Calculations on TiSi₁₁N₁₆ in No. 81 with r2SCAN yield a frequency of the strongest IR mode between 770 and 1250 cm⁻¹ of 824 1/cm, an intensity of the strongest IR band in the 770–1250 cm⁻¹ region relative to the total IR intensity at all frequencies of 35 %, an IR intensity of the strongest mode between 770 and 1250 cm⁻¹ of 14049 km/mol per formula unit and an integrated infrared intensity per unit volume over the 770–1250 cm⁻¹ region of 96.52 km/mol per Å³.
With r2SCAN+rVV10, we obtain for Cs₂TeO₄ in No. 62 a frequency of the strongest IR mode between 770 and 1250 cm⁻¹ of 793 1/cm, an intensity of the strongest IR band in the 770–1250 cm⁻¹ region relative to the total IR intensity at all frequencies of 20 %, an IR intensity of the strongest mode between 770 and 1250 cm⁻¹ of 396 km/mol per formula unit and an integrated infrared intensity per unit volume over the 770–1250 cm⁻¹ region of 7.24 km/mol per Å³.
With r2SCAN, we obtain for TiSi₅N₈ in No. 82 a frequency of the strongest IR mode between 770 and 1250 cm⁻¹ of 777 1/cm, an intensity of the strongest IR band in the 770–1250 cm⁻¹ region relative to the total IR intensity at all frequencies of 47 %, an IR intensity of the strongest mode between 770 and 1250 cm⁻¹ of 9798 km/mol per formula unit and an integrated infrared intensity per unit volume over the 770–1250 cm⁻¹ region of 122.69 km/mol per Å³.
Calculations on phenacite (Be₂SiO₄) with r2SCAN yield a frequency of the strongest IR mode between 770 and 1250 cm⁻¹ of 900 1/cm, an intensity of the strongest IR band in the 770–1250 cm⁻¹ region relative to the total IR intensity at all frequencies of 15 %, an IR intensity of the strongest mode between 770 and 1250 cm⁻¹ of 887 km/mol per formula unit and an integrated infrared intensity per unit volume over the 770–1250 cm⁻¹ region of 35.40 km/mol per Å³.